Simulation summary

formula	symmetry	system	functional	remark	result
Ca2IrPt3Si4	P-4m2	neutral vacancy on the Si sublattice (site 2 of 3), supercell of 30 atoms	r2SCAN meta-GGA	-	mean radial displacement of the defect's first coordination shell (positive outward) 0.002 Å; maximum host-atom displacement 0.052 Å
In5Nb2	P4/mbm	-	PET-OMAD-S (machine-learned potential)	-	compression modulus 96 GPa
Mg2Pd	I4/mcm	(101) surface, 6.3 Å film	r2SCAN+SOC	doubtful	density of states within about 0.2 eV of the Fermi energy 0.392 states/eV per atom
MoTa3W2	-	(100) film, roughly 8 angstroms thick, using the ordered phase's crystallographic axes, outermost tungsten atoms replaced by ruthenium	HSE06 hybrid DFT	-	calculated band gap 0.0 eV
VW3(110) surface	Fm-3m	slab thickness = 8.8 Å	DFT (PBEsol)	-	work function φ 4.9 eV
Cd2Hg2SSe3(11-20) surface	P3m1	slab thickness = 8.6 Å	HSE06 hybrid DFT	-	calculated band gap 2.0 eV
RhCo2Ni9	P4/mmm	neutral Ni vacancy (site 2 of 4), 48-atom cell, from the pure elements	r2SCAN meta-GGA	-	formation energy E_f 1.7 eV
CuIrSc2	Fm-3m	neutral vacancy on the Sc sublattice, 32-atom cell, chemical potentials of the pure elements	HSE06 hybrid DFT	doubtful: it includes the strain energy of another functional's geometry	formation energy E_f 3.4 eV
LiSSb(100) surface	P2_1/m	slab thickness = 8.8 Å	r2SCAN+D4	-	ionization potential (IP) 4.8 eV
Ir3Rh5Sn4	Pm	-	DFT (PBEsol)	-	compression modulus 221 GPa
HfZr3CN3	P4mm	W substituting for Zr (next to 6 N), 1 in 12	r2SCAN meta-GGA	-	lattice parameter a 3.242 Å; unit-cell edge length c 9.171 Å; doped-site bond distance d_avg, averaged over the 6 nearest neighbours 2.300 Å; relative change in volume per atom -1.166 %
Au4Ni3	I4/mmm	-	DFT (PBEsol)	-	density of states within about 0.4 eV of the Fermi energy 1.157 states/eV per atom; DOS spin polarization near EF -26.76 %; highest spin moment of any atom 0.505 μ_B